Calculated properties

Formula & System & Method & Total Bader charge of the atoms originally in the adsorbate [e] & Adsorption-induced work function change [eV] \\
\hline
F2 adsorbed on Ru(0001), with a full layer of H in fcc hollows & coverage 0.99 per nm², reacted: split into HF (with H from the surface, unbound) and F (on Ru), 1 F-F bond opened & r2SCAN+rVV10 & -1.46 & 0.67 \\